Computed values

According to r²SCAN+rVV10 with HSE06 band edges, the PbTi₃O₇(001)/MoSe₂(0001) heterojunction has an Ev(PbTi₃O₇) - Ev(MoSe₂) of -1.67 eV and an Ec(PbTi₃O₇) - Ec(MoSe₂) of 0.217 eV.